Computed values

With r2SCAN meta-GGA, we obtain for monoclinic Ti4Be5Si3 [P2/m, #10] a cell volume per atom of 11.7 Å3/atom.
With r2SCAN+rVV10, we obtain for monoclinic Mg2Te13 [C2, #5] a net magnetization of 0.00 μ_B/atom.
Calculations on rhombohedral ZnBe15O16 [R3m, #160] with HSE06 hybrid DFT yield a calculated E_g (direct) of 3.71 eV.
Calculations on tetragonal MnGaSi [I4/mmm, #139] with phonons alone in r2SCAN, at 300 K yield an electron MFP at 300 K (r²SCAN, incl. SOC correction if any) of 5.0 nm and a phonon-limited electrical resistivity at 300 K of 38.51 μΩ-cm.
With r2SCAN meta-GGA, we obtain for Tl2HgS2 [C2/m] a theoretical density of 7.41 g cm⁻³, an energy relative to competing phases of 41 meV per atom and a cohesive energy per atom of 2.43 eV/atom.
Calculations on triclinic ZnGeO3 [P1, #1] with HSE06 hybrid DFT yield a calculated E_g (direct) of 3.96 eV.
With a learned potential, quasi-harmonic to first order, on a structure that the potential relaxed and DFT didn't, we obtain for hexagonal Ba2SrCr2MoO9 [P6_3/mmc, #194] an axial thermal expansivity (1/c)(dc/dT) at 300 K from an ML potential of 8.6 10⁻⁶/K.
Calculations on rhombohedral GaSiCN [R3m, #160] (temperature: 300, mass of: Si, mass: 72.6) with Boltzmann equation in r2SCAN, with Si's mass set to 72.6 yield a relative coherence contribution to the lattice thermal conductivity at 300 K (BTE, r2SCAN, one element's mass changed) of 0.00 %, a four-phonon scattering fraction for heat-carrying modes at 300 K from the Boltzmann transport equation with r2SCAN and an altered atomic mass for one element of 3.0 %, a mean free path Λ_50 at which the normalized cumulative κ_lat reaches 0.5 (r²SCAN BTE, one element's mass modified, T = 300 K) of 270.2 nm, a κ_L along a at 300 K (BTE, r2SCAN, one element's mass modified) of 199.35 W/(m K), a phonon thermal conductivity along the b axis at T = 300 K from r²SCAN Boltzmann transport calculations with the mass of one atomic species modified of 199.35 W/(m K) and a phonon thermal conductivity in the c direction at 300 K from the BTE with r2SCAN force constants and one element assigned a different mass of 171.95 W/(m K).
With r2SCAN, from the optical spectrum, we obtain for cubic NaLa3O4 [Pm-3m, #221] a free-carrier plasma energy of 4.80 eV.
With r2SCAN meta-GGA, we obtain for rhombohedral Na7CN2 [R-3m, #166] a theoretical density of 1.19 g cm⁻³, an energy relative to competing phases of 39 meV per atom, a cohesive energy per atom of 2.72 eV/atom and an electronic DOS g(E_F) of 0.25 per eV per atom.
Calculations on AuGa5Te8 [P-42m] with r2SCAN+rVV10 yield a calculated band gap of 0.50 eV.
Calculations on the (02-21) surface of rhombohedral KAu3SnSi2Te6 [R3, #146] with r2SCAN+rVV10 (remark: perhaps lowered by a distortion) yield a γ_surf of 0.35 J/m².